Q: What does r2SCAN+D3(BJ) give for MgSc2S4 [R-3m] (+3.6% shear strain between [11-20] and [1-100])?
A: The harmonic mean of the directional hole effective masses is 1.544 m_e, the strain energy per atom is 1.640 meV per atom and the shear stress σ$_{s}$ is 0.622 GPa.

Q: What does rSCAN give for orthorhombic BeSiN2 [Pna21] (+1.5% biaxial strain in the (001) plane, other dimensions held)?
A: The harmonic mean of the directional hole effective masses is 0.730 m_e.

Q: What does DFT (r2SCAN) give for AgZnGaS$_{3}$ [Cm] ((001)-plane biaxial strain: +2%, cell clamped out of plane) (remark: doubtful)?
A: The harmonic mean of the directional hole effective masses is 1.208 m_e.

Q: What does HSE06+D3 give for chloranil (C$_{6}$Cl$_{4}$O$_{2}$) (ε$_{biax}$ = -1.5% in the (001) plane) (remark: doubtful)?
A: The harmonic mean of the directional hole effective masses is 2.768 m_e.

Q: What does DFT-PBEsol give for SrCu$_{2}$O$_{2}$ [I4$_{1}$/amd] (ε$_{biax}$ = +1% in the (100) plane)?
A: The harmonic mean of the directional hole effective masses is 0.715 m_e, the strain energy per atom is 1.444 meV per atom and the mean in-plane normal stress in the tension-positive convention is 1.730 GPa.

Task: estimate the HSE06+D3 result for C$_{6}$H$_{7}$NTe$_{3}$ [P2$_{1}$/m] (remark: doubtful).
Answer: harmonic mean of the directional hole effective masses 0.724 m_e

Q: What does DFT (r2SCAN) give for Ca$_{6}$Si$_{2}$NF [Fm$\bar{3}$m]?
A: The harmonic mean of the directional hole effective masses is 0.109 m_e.

Task: estimate the DFT (r2SCAN) result for ordered Mg$_{0.2}$Zn$_{0.8}$Se$_{0.8}$Te$_{0.2}$ [Imm2] (ε$_{biax}$ = -3.6% in the (001) plane) (remark: doubtful).
Answer: harmonic mean of the directional hole effective masses 0.493 m_e

Task: estimate the TASK result for PtS$_{2}$Cl$_{6}$ [P$\bar{1}$] (at 4 GPa) (remark: doubtful).
Answer: harmonic mean of the directional hole effective masses 1.948 m_e

Task: estimate the DFT-PBEsol result for Mg2SnS4 [Fd-3m] (remark: doubtful).
Answer: harmonic mean of the directional hole effective masses 0.285 m_e

Q: What does vdW-DF3-opt1 give for ZnGa$_{2}$O$_{4}$ [Cmcm]?
A: The harmonic mean of the directional hole effective masses is 1.389 m_e.

Task: estimate the DFT (r2SCAN) result for PbMg$_{2}$Zn$_{2}$SeTe$_{4}$ [Cm] (same cell size and shape as HgMg$_{2}$Zn$_{2}$SeTe$_{4}$).
Answer: harmonic mean of the directional hole effective masses 0.396 m_e

Task: estimate the rev-vdW-DF2 result for ZrPtS4 [P2/m] (+1% biaxial strain in the (100) plane).
Answer: harmonic mean of the directional hole effective masses 0.573 m_e, strain energy per atom 1.615 meV per atom and mean in-plane normal stress in the tension-positive convention 1.342 GPa

Task: estimate the DFT (r2SCAN) result for Pb$_{2}$Cd$_{2}$BeSe$_{5}$ [Cm].
Answer: harmonic mean of the directional hole effective masses 0.401 m_e

Q: What does MS1 give for C$_{4}$H$_{6}$I$_{2}$N$_{2}$Zn [Cmcm] (at 4 GPa) (remark: doubtful)?
A: The harmonic mean of the directional hole effective masses is 0.712 m_e.

Q: What does MN15-L give for Hf$_{2}$ZrS$_{5}$Se [P3m1]?
A: The harmonic mean of the directional hole effective masses is 0.355 m_e and the median ħω of optical transitions is 4.895 eV.